hydrogen-terminated silicon (111) with one Si-H bond per top-layer atom, etch step H2O2(g) → H2O (near the surface, with no covalent bond to it) + O (on a further Si and a further H), with the surface's Si-H parted (the first reaction of H2O2 near the Si-Si back bond of (*Si)Si(OH)3; once the site has reacted with 2 H2O), computational cell spanning 1.15 nm² in the surface plane | rev-vdW-DF2//r²SCAN+rVV10 (remark: r2SCAN+rVV10 missed its lab check on barriers; another bond may react more easily) | activation barrier (from the adsorbed state): 0.51 eV | transition-state energy (relative to the separated reactants): -0.08 eV | reverse barrier: 4.58 eV